Calculated properties

* monoclinic Cs₁₀AgCu₄Nb₄SbTe₂₀ [C2, no. 5]: DFT (r2SCAN) density 4.78 g/cm³, energy above competing phases 18 meV/atom, cohesive energy 3.26 eV/atom
* rhombohedral La₂GeS [R3̄m, no. 166], NM calculation: r2SCAN+rVV10 density 5.69 g/cm³, cohesive energy 5.55 eV/atom, states at Fermi level 0.713 per eV per atom